Calculated properties

the (10-11) trigonal GaSiO3 surface (P-31m, #162) was studied in the study of adsorption in HSE06+D4 (starting from r²SCAN's structures), where its E_ads of H2O (HSE06+D4) equals -1.37 eV, its E_ads of NH3 (HSE06+D4) equals -1.67 eV and its ΔEad(H2O) − ΔEad(NH3) from D4-corrected HSE06 equals 0.30 eV.